First-principles data

Task: estimate the DFT (LDA) result for NbSiSe (P4/nmm).
Answer: density of states N(E) averaged over approximately EF ± 0.4 eV 0.436 states/eV per atom

Task: estimate the WC result for Sr substituting for Ba in BaZn2 (Imma) (1 in 8).
Answer: density of states N(E) averaged over approximately EF ± 0.4 eV 0.642 states/eV per atom